Ta$_{2}$TiN$_{3}$ (space group P-6, no. 174) | PET-OMat-S (machine-learned potential) | lowest q = 0 optical phonon frequency ν$_{opt}$ (minus sign if imaginary): 154.5 cm⁻¹
Zn$_{5}$S$_{2}$Se$_{2}$Te (space group I-4m2, no. 119), uniaxial strain ε = +1% along [001] | PBEsol | lowest q = 0 optical phonon frequency ν$_{opt}$ (minus sign if imaginary): 43.83 cm⁻¹
Hg2ZnTe3 (space group Imm2) | PET-OMAD-S+D3(BJ) (machine-learned potential) | lowest q = 0 optical phonon frequency ν$_{opt}$ (minus sign if imaginary): 16.80 cm⁻¹
MoO$_{3}$-II, uniaxial strain ε = +1.6% along [010] | LDA | lowest q = 0 optical phonon frequency ν$_{opt}$ (minus sign if imaginary): 99.49 cm⁻¹
rock-salt ScN, -2% (001) biaxial strain | PET-OMat-S (machine-learned potential) | lowest q = 0 optical phonon frequency ν$_{opt}$ (minus sign if imaginary): 220.2 cm⁻¹
YSc$_{2}$GaN$_{4}$ (space group I4/mmm, no. 139) | PBEsol | lowest q = 0 optical phonon frequency ν$_{opt}$ (minus sign if imaginary): -153.7 cm⁻¹
Li2Lu (space group Fd-3m) | SevenNet-l3i5 (machine-learned potential) | lowest q = 0 optical phonon frequency ν$_{opt}$ (minus sign if imaginary): 80.17 cm⁻¹
K$_{5}$CuSb$_{2}$ (space group R-3m, no. 166) | PBEsol | lowest q = 0 optical phonon frequency ν$_{opt}$ (minus sign if imaginary): 36.90 cm⁻¹
NaMnO$_{2}$ (space group C2/m, no. 12), in the NaNiO$_{2}$ lattice | MACE-MPA-0 (machine-learned potential) | lowest q = 0 optical phonon frequency ν$_{opt}$ (minus sign if imaginary): 187.2 cm⁻¹
Pb2SnS3 (space group Immm) | LDA | lowest q = 0 optical phonon frequency ν$_{opt}$ (minus sign if imaginary): 31.27 cm⁻¹
SrAsFeReO$_{6}$ (space group R3, no. 146) | PET-OMat-S (machine-learned potential) | lowest q = 0 optical phonon frequency ν$_{opt}$ (minus sign if imaginary): 62.29 cm⁻¹
HfTi$_{5}$N$_{6}$ (space group P2/m, no. 10) | PET-OMat-S (machine-learned potential) | lowest q = 0 optical phonon frequency ν$_{opt}$ (minus sign if imaginary): 129.3 cm⁻¹
LiInO$_{2}$ (space group I4$_{1}$/amd, no. 141) | PET-MAD-S 1.6 (machine-learned potential) | lowest q = 0 optical phonon frequency ν$_{opt}$ (minus sign if imaginary): 121.7 cm⁻¹
As$_{2}$Te$_{2}$Se (space group R3m, no. 160), in the As$_{2}$Te$_{2}$S lattice | PBE+D3(BJ) | lowest q = 0 optical phonon frequency ν$_{opt}$ (minus sign if imaginary): 48.96 cm⁻¹
K$_{3}$Co$_{2}$Cl$_{7}$ (space group I4/mmm, no. 139) | PET-OMat-S (machine-learned potential) | lowest q = 0 optical phonon frequency ν$_{opt}$ (minus sign if imaginary): 41.13 cm⁻¹
double perovskite Cs$_{2}$AgAsCl$_{6}$ | PBE | lowest q = 0 optical phonon frequency ν$_{opt}$ (minus sign if imaginary): 44.01 cm⁻¹ | mean clamped-ion dielectric constant: 4.722 | directionally averaged long-wavelength refractive index: 2.173 | optical birefringence (extraordinary minus ordinary): 0.000
TiO$_{2}$-II (space group Pbcn, no. 60), uniaxial strain ε = +1% along [001] | GFN1-xTB (tight binding) | lowest q = 0 optical phonon frequency ν$_{opt}$ (minus sign if imaginary): 135.1 cm⁻¹
hexagonal-diamond Ge (space group P6$_{3}$/mmc, no. 194), -1.2% (0001) biaxial strain | GFN1-xTB (tight binding) | lowest q = 0 optical phonon frequency ν$_{opt}$ (minus sign if imaginary): 46.98 cm⁻¹
CdTiCl6, sheet | PBE | lowest q = 0 optical phonon frequency ν$_{opt}$ (minus sign if imaginary): 34.97 cm⁻¹
2H-SnS2 (space group P-3m1), -1.2% biaxial strain in the (0001) plane | PBE+D3(BJ) | lowest q = 0 optical phonon frequency ν$_{opt}$ (minus sign if imaginary): 204.4 cm⁻¹ | mean clamped-ion dielectric constant: 7.912 [measured: unstrained SnS2 (P-3m1): electronic permittivity 7.6 (in the basal plane, infrared reflectivity)]
ordered WS$_{1.5}$Se$_{0.5}$ (space group P3m1, no. 156), P = 3 GPa | PBE+D3(BJ) | lowest q = 0 optical phonon frequency ν$_{opt}$ (minus sign if imaginary): 37.16 cm⁻¹ | mean clamped-ion dielectric constant: 12.77 | directionally averaged long-wavelength refractive index: 3.574
1T-PdTe$_{2}$ | PBE | lowest q = 0 optical phonon frequency ν$_{opt}$ (minus sign if imaginary): 77.45 cm⁻¹
ordered Hf$_{0.5}$Zr$_{0.5}$O$_{2}$ (space group Cmmm, no. 65), sheared by +6.75% between the [100] and [010] axes | SevenNet-l3i5+D3(BJ) (machine-learned potential) | lowest q = 0 optical phonon frequency ν$_{opt}$ (minus sign if imaginary): 109.4 cm⁻¹
RuAg (space group P4/mmm, no. 123), in the RuIr lattice | PBEsol | lowest q = 0 optical phonon frequency ν$_{opt}$ (minus sign if imaginary): 199.4 cm⁻¹